Task: estimate the vdW-DF-cx result for WMoN2 (No. 164).
Answer: near-Fermi-level density of states (DOS, window half-width ≈ 0.4 eV) 0.461 states/eV per atom

Q: What does PBE give for CaPdCoAs2 (P-4m2)?
A: The near-Fermi-level density of states (DOS, window half-width ≈ 0.4 eV) is 0.651 states/eV per atom and the largest local magnetic moment (spin contribution) is 1.304 Bohr magnetons.

Task: estimate the BLYP result for Ta7WCN5 (No. 38).
Answer: near-Fermi-level density of states (DOS, window half-width ≈ 0.4 eV) 0.372 states/eV per atom

Task: estimate the LDA result for InGa3Sb2N6 (No. 156).
Answer: near-Fermi-level density of states (DOS, window half-width ≈ 0.4 eV) 0.169 states/eV per atom

Task: estimate the PBEsol result for Mg10ZnAs (No. 38).
Answer: near-Fermi-level density of states (DOS, window half-width ≈ 0.4 eV) 0.393 states/eV per atom

Q: What does r2SCAN give for Ag3CuIn8 (No. 21) (-0.8% uniaxial deformation along [100])?
A: The near-Fermi-level density of states (DOS, window half-width ≈ 0.4 eV) is 0.349 states/eV per atom and the longitudinal stress in uniaxial tension (+) or compression (−) is -0.374 GPa.

Q: What does PBE give for Ta2NbCo9 (No. 123)?
A: The near-Fermi-level density of states (DOS, window half-width ≈ 0.4 eV) is 1.084 states/eV per atom.

Q: What does RPBE give for Ag2Tl2AsCl (No. 31) (-1% uniaxial deformation along [001])?
A: The near-Fermi-level density of states (DOS, window half-width ≈ 0.4 eV) is 0.125 states/eV per atom.

Q: What does PBEsol give for RhIr3O8 (Cmmm)?
A: The near-Fermi-level density of states (DOS, window half-width ≈ 0.4 eV) is 0.467 states/eV per atom.

Q: What does rVV10 give for HfSiCSn (No. 156)?
A: The near-Fermi-level density of states (DOS, window half-width ≈ 0.4 eV) is 0.520 states/eV per atom.

Task: estimate the PBEsol result for Al6N5P (No. 156) (+2% equibiaxial strain in (0001), other strain components zero).
Answer: near-Fermi-level density of states (DOS, window half-width ≈ 0.4 eV) 0.054 states/eV per atom, strain energy 10.81 meV/atom and average in-plane stress (σxx + σyy)/2 (tensile > 0) 7.061 GPa

Task: estimate the PBEsol result for NbV3O8 (Immm).
Answer: near-Fermi-level density of states (DOS, window half-width ≈ 0.4 eV) 0.459 states/eV per atom, spin polarization near EF 81.78 % and largest local magnetic moment (spin contribution) 1.332 Bohr magnetons

Q: What does PBE give for spinel CuCo2O4 (biaxially strained by +1.6% in the (001) plane) (remark: doubtful)?
A: The near-Fermi-level density of states (DOS, window half-width ≈ 0.4 eV) is 0.616 states/eV per atom and the spin polarization near EF is -44.68 %.

Task: estimate the PBEsol result for Pd8In3Sb (P-6m2).
Answer: near-Fermi-level density of states (DOS, window half-width ≈ 0.4 eV) 0.428 states/eV per atom

Task: estimate the PBEsol result for Sr2Cu3O4Br2 (No. 139) (uniaxial strain ∥ [001]: +1%, transverse dimensions constant).
Answer: near-Fermi-level density of states (DOS, window half-width ≈ 0.4 eV) 0.250 states/eV per atom, spin polarization near EF 10.15 %, largest local magnetic moment (spin contribution) 0.453 Bohr magnetons, strain energy 0.124 meV/atom and longitudinal stress in uniaxial tension (+) or compression (−) 0.432 GPa

Task: estimate the PBE result for W3Mo2Si10 (No. 12) (uniaxial strain ∥ [010]: +3%, transverse dimensions constant).
Answer: near-Fermi-level density of states (DOS, window half-width ≈ 0.4 eV) 0.134 states/eV per atom